First-principles data

tetragonal MnFe₄Co₁₅ intermetallic (space group P4/mmm) by DFT (r2SCAN) → average volume per atom 11 Å^3/atom
tetragonal Ta₄V intermetallic (space group I4/m) by DFT (r2SCAN) → average volume per atom 17 Å^3/atom
orthorhombic hafnium cobalt nickel silicide Hf₃Co₂Ni₂Si₅ (space group Pmm2) by SevenNet-l3i5 (machine-learned potential) → average volume per atom 15 Å^3/atom
triclinic BaLi₂GeSSe₃ (space group P1) by hybrid DFT (HSE06) → average volume per atom 25 Å^3/atom
Mg2Zr2Mn (space group I4/mmm), -1% uniaxial strain along [110] by DFT (PBEsol) → average volume per atom 20 Å^3/atom
rhombohedral Mg₃Hg₂STe₄ (space group R3m) by WC → average volume per atom 32 Å^3/atom
rhombohedral Ba₂MgN₆Ge₆O₆ (space group R3̄) by DFT (r2SCAN) → average volume per atom 15 Å^3/atom
rhombohedral Y₂Ru₃Cu intermetallic (space group R3̄m), +2.4% biaxial strain in the (0001) plane by DFT (PBEsol) → average volume per atom 17 Å^3/atom
tetragonal Hf₂Ti₂IrCu intermetallic (space group P4/mmm) by PET-OMat-S (machine-learned potential) → average volume per atom 17 Å^3/atom
orthorhombic magnesium silver fluoride Mg₂AgF₅ (space group Cmcm), -2% biaxial strain in the (001) plane by DFT (r2SCAN) → average volume per atom 12 Å^3/atom
trigonal osmium cobalt germanide Os₂Co₃Ge (space group P3̄m1) by MACE-MPA-0 (machine-learned potential) → average volume per atom 13 Å^3/atom
cubic CsRbNaYCl₆ (space group F4̄3m) by DFT (r2SCAN) → average volume per atom 30 Å^3/atom
TiIrCuAl5 (space group P3m1), +3% biaxial strain in the (0001) plane by PET-OMAD-S (machine-learned potential) → average volume per atom 16 Å^3/atom
tetragonal VFeCoGa intermetallic (space group P4/nmm) by DFT (PBEsol) → average volume per atom 11 Å^3/atom
monoclinic ZrTi₃Pt₄In₂Sb₂ (space group C2) by PET-OMat-S (machine-learned potential) → average volume per atom 21 Å^3/atom
rhombohedral tantalum tungsten carbide Ta₃WC₃ (space group R3m) by DFT (PBEsol) → average volume per atom 12 Å^3/atom